DFT results

Q: What does harmonic transition-state theory on r²SCAN+rVV10//rev-vdW-DF2 give for the reaction ScCp3* → Sc(cyclo[CCHCHCHCH])Cp2* + H* on Al/Sc-terminated Al3Sc(111) precovered with 3.4 C2H5 per nm² (periodic surface cell of 2.03 square nanometres) (remark: the same calculation in rev-vdW-DF2 missed its lab check on clean surfaces' barriers; the layer rearranges into a higher form than its reference, and a lower one may exist; the surface itself rearranges; may be too fast, as any rise to the separated fragments isn't counted)?
A: The log10 of the forward rate constant in s⁻¹ (200 °C) is 4.6, the log10 of the forward rate constant in s⁻¹ (300 °C) is 6.1 and the log10 of the forward rate constant in s⁻¹ (400 °C) is 7.1.